[r2SCAN] amorphous Ga-Zn oxide (Ga:Zn = 1:2), O atom (bonded to 4 Zn; 3.11 Å from the defect) at an O vacancy (charge +2; the missing O was bonded to 4 Zn; nearest metals Zn at 2.1 Å, Zn at 2.4 Å, Zn at 2.5 Å, Zn at 2.9 Å and Ga at 3.0 Å) (remark: not checked against measurements; a learned potential made the glass; includes a lasting rearrangement of the glass; without the cell's charged background, about 0.2 eV higher per unit of positive charge; with the core hole its sign may differ): initial-state O 1s binding-energy shift (relative to its element's mean in the defect-free film) = 0.36 eV, initial-state O 1s binding-energy shift (relative to the same atom without the defect) = 0.26 eV
[HSE06 on r2SCAN geometries] amorphous oxide with a metal composition of In:Ga:Zn = 2:1:2, In atom (neighbours O at 2.06, 2.15, 2.19, 2.19, 2.33 and 2.60 Å; nearest metal Ga at 3.02 Å; 4.52 Å from the defect) at an O vacancy (charge +1; the missing O was bonded to 3 In and 1 Ga; nearest metals Ga at 1.8 Å, In at 2.4 Å, In at 2.4 Å, In at 2.5 Å and Ga at 3.6 Å) (remark: not checked against measurements; a learned potential made the glass; this method's Ga and In couplings were 30 to 70% too small in two measured radicals; the isotropic part lacks core polarization; this form is never the stable one in HSE06): isotropic ¹¹⁵In hyperfine coupling = 95.0 MHz, principal ¹¹⁵In hyperfine value (smallest in size) = 94.0 MHz, principal ¹¹⁵In hyperfine value (middle in size) = 95.0 MHz, principal ¹¹⁵In hyperfine value (largest in size) = 97.0 MHz
[optB88-vdW//rev-vdW-DF2] CH3CH* dissociation to CH2CH* + H* at the (211) surface of rhodium (remark: the same calculation in rev-vdW-DF2 missed its lab check): activation barrier from the adsorbed reactant = 0.43 eV
[scalar-relativistic MP2] an isolated pair of neutral K and Lu atoms, lowest electronic state found, relative to the separate atoms (remark: not checked against measurements): interaction energy (1.6 Å apart) = 15.71 eV, interaction energy (1.8 Å apart) = 8.288 eV, interaction energy (2 Å apart) = 5.052 eV, interaction energy (2.2 Å apart) = 3.104 eV, interaction energy (2.4 Å apart) = 2.006 eV, interaction energy (2.6 Å apart) = 1.354 eV
[r2SCAN+rVV10] otherwise H-passivated Si(001)-(2×1) surface, band of the Ge-H stretch of GeH bonded to Ge and two Si (one mode per cell) at the reacting site after the step AsH3(g) → AsH2* + H* (at the two atoms of one dimer (bare Ge and bare Ge)), 2.4 nm² cell (remark: the product may have lower forms): harmonic wavenumber = 2062 cm-1, anharmonic wavenumber (Morse estimate) = 1981 cm-1, harmonic wavenumber with D in place of H = 1468 cm-1
[r2SCAN + T-matrix] 4H-silicon carbide, F incorporated on the C sublattice (F_C), 4H polytype, hexagonal (h) C site, neutral, 1 unpaired electron, F relaxed off the site (remark: not checked against measurements; leaves out scattering by the defect's spin or reorientation; rough, as a distortion around the defect is nearly unstable): resonant phonon-scattering frequency = 3.8 THz
[r2SCAN] indium zinc oxide (amorphous, 5 In per 1 Zn), In atom (bonded to 6 O; 3.87 Å from the defect) at an O vacancy holding one H (charge +1; as H on metal; the missing O was bonded to 4 In; nearest metals In at 2.2 Å, In at 2.3 Å, In at 2.5 Å, In at 2.7 Å and Zn at 2.9 Å) (remark: not checked against measurements; a learned potential made the glass; without the cell's charged background, about 0.2 eV higher per unit of positive charge; with the core hole its sign may differ): initial-state In 1s binding-energy shift (relative to its element's mean in the defect-free film) = -0.06 eV, initial-state In 1s binding-energy shift (relative to the same atom without the defect) = -0.17 eV
[HSE06+rVV10 on r2SCAN+rVV10 geometries] one Ti atom on free-standing monolayer 1H-WS2 with one S vacancy in the upper face (remark: the same calculation in r2SCAN+rVV10 missed its lab check): binding energy (at its deepest site, against the free atom, positive if bound) = 4.75 eV, energy relative to the free atom (at the transition state for passing through) = 0.45 eV, energy relative to an adatom on the pristine sheet (at its deepest site) = -3.10 eV, energy relative to an adatom on the pristine sheet (at the transition state for passing through) = 2.10 eV